DFT results

Y2O3 (space group R-3c); r²SCAN shifted to the HSE06 gap; RI at 589 nm (polarization ⊥ c) 1.95; refractive index along the c axis at 589 nm 1.91; vs observed: Y2O3 (Ia-3): refractive index 1.92 (at 589 nm); Y2O3 (bixbyite, Ia-3): refractive index 1.91 (at 589 nm)